HSE06 gives rhombohedral Sr4CeTh3P8 (R-3m) a theoretical band gap with spin-orbit coupling of 0.89 eV. r²SCAN gives monoclinic ZrSnGe2O7 (C2) a gap slope with pressure of -5.9 meV/GPa, a theoretical gap slope with log volume of 0.50 eV, a theoretical least direct gap slope with log volume of -0.60 eV and a hydrostatic bulk modulus of 84.5 GPa.